Simulation summary

Formula & Case & Method & Remark & Mean adsorption energy per adsorbate (negative if bound) (3.2 per nm²) [eV] \\
\hline
CO adlayer on the Si-terminated WSi$_{2}$(112) surface (tetragonal phase) & simulation cell of 1.24 nm² in the surface plane & r2SCAN+rVV10//rev-vdW-DF2 & not checked against measurements; at best metastable in rev-vdW-DF2; lies above a mixture of thinner and denser layers in rev-vdW-DF2 & -0.71 \\